Crystal  Space group  Theory  Surface energy [J/m²]
Y2MoO3(SeO3)3(1 1 0)  P-1  r2SCAN+rVV10  0.71
Ge2SiSb3(2 0 -1)  C2/m  r2SCAN+D4  0.14
WMn3B4(0 1 1)  Pm  r2SCAN  2.87
UIr3B2(10-11)  P6/mmm  r2SCAN  1.96